Computed values

Task: estimate the DFT-r2SCAN result for Sn2MoNb5 (P-4m2).
Answer: bulk modulus 180 GPa

Q: What does r2SCAN+rVV10 shifted to the HSE06 gap give for zirconium diselenide (ZrSe2) (P6_3mc)?
A: The long-wavelength index of refraction is 3.17, the ε∞ is 10.0, the index of refraction n for 589 nm light is 4.24, the zero-frequency electronic birefringence Δn(0) is 0.587, the optical birefringence at 589 nm is 1.171 and the absorption threshold for vertical transitions at α = 1 μm⁻¹ is 1.83 eV.

Q: What does DFT-HSE06 give for SmP5O14 (P2_1/c) (remark: 4f levels left out)?
A: The calculated direct band gap is 7.54 eV.

Task: estimate the DFT-HSE06 result for OsFr2Br6 (Fm-3m).
Answer: calculated direct band gap 1.50 eV

Q: What does DFT-r2SCAN give for Hf3TiP4 (P3m1)?
A: The bare conduction-electron plasma energy Ep is 3.05 eV, the unscreened plasma energy (minimum over polarisation directions) is 2.15 eV, the lowest plasmon frequency is 19.66 eV, the localised surface plasmon Q factor (−ε1/ε2) for 633 nm light is 0.10, the opaque-surface solar absorptance α_sol is 45 % and the luminous transmittance T_lum for a 10 nm thin film is 28 %.

Q: What does r2SCAN+U+rVV10 shifted to the HSE06 gap give for MnSrCl6 (C2/c)?
A: The long-wavelength index of refraction is 2.15, the ε∞ is 4.63, the index of refraction n for 589 nm light is 2.70, the zero-frequency electronic birefringence Δn(0) is 0.086, the optical birefringence at 589 nm is 0.588 and the absorption threshold for vertical transitions at α = 1 μm⁻¹ is 1.98 eV.

Q: What does DFT-r2SCAN give for La3Au2Zn4 (C2/m)?
A: The bulk modulus is 67 GPa.

Task: estimate the DFT-r2SCAN result for Au5Sb (C2/m).
Answer: density of states at the Fermi level with spin-orbit coupling 0.29 per eV per atom